{"formula": "ZrC", "sg": "Fm-3m, #225", "case": "vacancy-mediated migration of germanium, C-substitutional, in a pair with V_C, rich limits at Δμ_i = 0 or zero vacancy formation energy, whichever is reached first, without other compounds", "xc": "optB86b-vdW on r2SCAN geometries", "remark": "the same calculation in r2SCAN missed its lab check; diffusion in real samples may be far faster", "Q with thermal equilibrium vacancies (Zr-rich limit) [eV]": 2.96, "Q with thermal equilibrium vacancies (C-rich limit) [eV]": 4.14}
{"formula": "4H-SiC", "sg": "P63mc, #186", "case": "Sc_Si-Cl_C, 4H phase, charge state 0, on the C site coordinated by 4 Si at 1.89 Å and the Si site coordinated by 4 C at 1.88 to 1.89 Å", "xc": "DFT-r2SCAN", "remark": "such values missed their lab check", "initial-state C 1s ΔBE referenced to the defect-free host (1 atom, distance to defect center 2.4 Å, algebraic minimum over 2 nonequivalent sites at that distance) [eV]": -0.91, "C 1s BE shift vs. defect-free bulk in the initial-state approximation (single atom 2.4 Å from the defect centre, higher-valued of 2 environments at this distance) [eV]": -0.83, "initial-state C 1s core-level binding energy shift relative to the pristine crystal for an atom 2.5 Å from the defect center [eV]": -0.91, "initial-state C 1s ΔBE referenced to the defect-free host (1 atom, distance to defect center 3.4 Å, algebraic minimum over 2 nonequivalent sites at that distance) [eV]": -0.16, "C 1s BE(defective) − BE(pristine), initial state only, 3-atom mean for the higher-valued of 2 kinds of site at 3.4 Å from the defect centre [eV]": 0.34, "initial-state C 1s core-level binding energy shift relative to the pristine crystal for an atom 3.6 Å from the defect center [eV]": 0.83}
{"formula": "clean m-HfO2(001)", "case": "O atom (in C2H5O; bonded to C, and to 2 Hf of the surface) of reacted Si(OEt)4 (split into C6H15O3Si (on Hf and O) and C2H5O (on Hf)), θ = 0.95 nm⁻²", "xc": "PBEsol ΔSCF on r2SCAN+rVV10 geometries", "remark": "not checked against measurements; the surface is metastable, as it has a lower form; other products may be lower", "O 1s core-electron binding energy shift (ΔCEBE) relative to O bonded to C and Si in the free TEOS molecule [eV]": -0.47}
{"formula": "CF2 bound to hydroxylated monoclinic ZrO2(001), areal density of bridging OH 7.5/nm²", "case": "coverage 0.93 per nm², reacted: split into CF (on O and Zr) and F (on Zr), 1 C-F bond opened", "xc": "ωB97M-V//r2SCAN+rVV10", "remark": "not checked against measurements; other products may be lower", "reactive adsorption energy from the gas (negative if exothermic) [eV]": -2.83}
{"formula": "pristine (0001) facet of Ru", "case": "ordered monolayer of the thiol C6H5F9S (R-SH → RS* + ½ H2, R = 1H,1H,2H,2H-perfluorohexyl), packing density 2.27 molecules/nm², 1 per supercell", "xc": "rev-vdW-DF2", "remark": "this kind of calculation missed its lab check", "height of the monolayer's topmost atom above that of the uncoated surface, excluding hydrogen atoms [Å]": 7.8}
{"formula": "TaN(0001) (θ phase), NH-terminated with every next-layer N site filled by NH", "case": "reaction N-H* + Hf(NMe2)4 → N-Hf(NMe2)3* + HNMe2 (first ligand exchange), 0.89 nm² supercell", "xc": "RPBE//r2SCAN+rVV10", "remark": "r2SCAN+rVV10 missed its lab check on barriers; a higher saddle may lie on the way; crowded by its periodic images; includes a rearrangement after desorption; its electronic state is in doubt", "overall energy barrier including desorption (largest rise from any state to a later one) [eV]": 3.11}
{"formula": "[Bi(C2H7O7P2)(H2O)7]²⁺(aq)", "case": "dodecahedral, singlet, ligand bound by 1 phosphoryl O, protonated at alcohol O and phosphoryl O ×3; ligand, in any protonation state: 1-hydroxyethane-1,1-diphosphonate", "xc": "ωB97M-V/SMD//B3LYP-D4 with no outer waters", "Wiberg index for Bi bonding to the phosphoryl O of the ligand": 0.35, "smallest Bi–O(water) Wiberg bond index (WBI)": 0.18, "largest Wiberg index between bismuth and any aqua ligand": 0.27}
{"formula": "hafnon (HfSiO4)", "case": "Bi_Hf center, charge 0, spin 1/2, about D2d symmetry, nucleus: O with 1 Si at 1.63 Å, 1 Hf at 2.12 Å and 1 Bi at 2.35 Å, 2.35 Å from the atom with the most spin, mean of 4 alike", "xc": "DFT-HSE06", "isotropic hyperfine parameter a for ¹⁷O [MHz]": -13.9, "¹⁷O anisotropic HFCC A_aniso (A∥ = A_iso + 2A_aniso) [MHz]": -10.6, "electric quadrupole interaction constant eQV_zz/h of O-17 [MHz]": 3.26, "EFG asymmetry parameter η": 0.73, "Voronoi atomic spin population ρ [electrons]": 0.061, "l = 0 projected spin population in the atom's PAW sphere [electrons]": 0.002}